Formula  System  Theory  Remark  Result
o-ZrO2 (Pca2₁, polar)  (101) film, in-plane biaxial strain 0%, best (lowest) unconstrained path found for reversing P in 32 f.u.  DFT-PBEsol  not checked against measurements; its saddle is one of uniform reversal  ferroelectric switching barrier 42.7 meV per formula unit
polar orthorhombic (Pca21) HfO2 with Gd on 6.25% of the cation sites and compensating vacancies on 1.56% of the O sites  (001) film at +1% biaxial strain, one quasi-random Hf30Gd2O63 cell, uniform polarization reversal with oxygen crossing the cation planes, through Pbcm  DFT (LDA)  not checked against measurements  ferroelectric switching barrier 158.2 meV per formula unit; energy of the switched state relative to the initial state, with the dopant sites unchanged 3.5 meV per formula unit; ferroelectric polarization Ps along c, half of the total reversal 2P_s 67.0 μC cm⁻²
Zn-Ti co-doped wurtzite GaN with 16.7% Zn and 16.7% Ti on the cation sites  (0001) film biaxially strained by -2%, one Ga32Zn8Ti8N48 SQS, P reversal in 48 f.u., lowest path found, path unconstrained  DFT-PBEsol  not checked against measurements  ferroelectric switching barrier 101.1 meV per formula unit
polar orthorhombic (Pca21) HfO2 with La on 6.25% of the cation sites and compensating vacancies on 1.56% of the O sites  (001) film, -2% biaxial strain, Hf30La2O63 SQS cell, homogeneous polarization switching via the tetragonal phase  HSE06 on r2SCAN+rVV10 geometries  not checked against measurements; the tetragonal structure is distorted  ferroelectric switching barrier 69.3 meV per formula unit
Be-Sn co-doped wurtzite GaN with 12.5% Be and 12.5% Sn on the cation sites  zero stress, one Ga36Be6Sn6N48 SQS supercell, best unconstrained minimum-energy path found for switching 48 f.u.  DFT (LDA)  not checked against measurements  ferroelectric switching barrier 110.9 meV per formula unit
Mg-Si co-doped wurtzite GaN with 8.33% Mg and 8.33% Si on the cation sites  (0001) film biaxially strained by +2%, one Ga40Mg4Si4N48 SQS, P reversal in 48 f.u., lowest path found, path unconstrained  DFT (LDA)  not checked against measurements  ferroelectric switching barrier 97.5 meV per formula unit
polar orthorhombic (Pca21) HfO2 with Sc on 6.25% of the cation sites and compensating vacancies on 1.56% of the O sites  (001) film, -2% biaxial strain, Hf30Sc2O63 SQS cell, homogeneous polarization switching via the tetragonal phase  r2SCAN+rVV10  not checked against measurements  ferroelectric switching barrier 67.3 meV per formula unit; energy of the switched state relative to the initial state, with the dopant sites unchanged 6.4 meV per formula unit; ferroelectric polarization Ps along c, half of the total reversal 2P_s 56.1 μC cm⁻²
polar o-Hf0.5Zr0.5O2 with 6.25% of the cations replaced by Ce  (001) film with εxx = εyy = +3% in the film plane, one Hf15Zr15Ce2O64 SQS supercell, homogeneous reversal via space group Pbcm, O atoms traversing the cation planes  DFT-PBEsol  not checked against measurements  ferroelectric switching barrier 158.6 meV per formula unit; energy of the switched state relative to the initial state, with the dopant sites unchanged 0.1 meV per formula unit; ferroelectric polarization Ps along c, half of the total reversal 2P_s 74.2 μC cm⁻²
wurtzite-structure Zn0.67Mg0.33O with 4.17% cation-site occupancy by lanthanum and 2.08% charge-compensating metal-site vacancies  no applied stress, one quasirandom Zn29Mg16La2O48 supercell, single-domain homogeneous reversal by way of the h-BN-type structure  DFT (LDA)  not checked against measurements  ferroelectric switching barrier 43.1 meV per formula unit; energy of the switched state relative to the initial state, with the dopant sites unchanged 0.0 meV per formula unit; ferroelectric polarization Ps along c, half of the total reversal 2P_s 75.7 μC cm⁻²
wurtzite AlN with Mg on 16.7% of the cation sites and Ti on 16.7% of the cation sites  (0001) film at -3% biaxial strain, one quasi-random Al32Mg8Ti8N48 cell, uniform polarization reversal through the layered hexagonal structure  DFT-r2SCAN  not checked against measurements  ferroelectric switching barrier 503.5 meV per formula unit; energy of the switched state relative to the initial state, with the dopant sites unchanged -0.6 meV per formula unit; ferroelectric polarization Ps along c, half of the total reversal 2P_s 139.9 μC cm⁻²
polar orthorhombic (Pca21) Hf0.5Zr0.5O2 with La on 6.25% of the cation sites and W on 3.12% of the cation sites  zero external stress, single Zr15Hf14La2WO64 SQS cell, concerted ferroelectric switching by O migration across the cation layers via Pbcm  DFT-PBEsol  not checked against measurements  ferroelectric switching barrier 140.9 meV per formula unit; energy of the switched state relative to the initial state, with the dopant sites unchanged 3.5 meV per formula unit; ferroelectric polarization Ps along c, half of the total reversal 2P_s 67.8 μC cm⁻²
wurtzite ZnO doped with Na on 4.17% of cation sites and charge-compensated by vacancies on 2.08% of the O sites  no applied stress, one quasirandom Zn46Na2O47 supercell, single-domain homogeneous reversal by way of the h-BN-type structure  HSE06 on r2SCAN+rVV10 geometries  not checked against measurements  ferroelectric switching barrier 107.7 meV per formula unit